{"formula": "CHCHC(O)CHC* on Ru(0001)", "xc": "optB88-vdW//rev-vdW-DF2", "remark": "the same calculation in rev-vdW-DF2 missed its lab check", "ΔE_form with CH4, H2O and H2 gases as the energy reference [eV]": 4.62}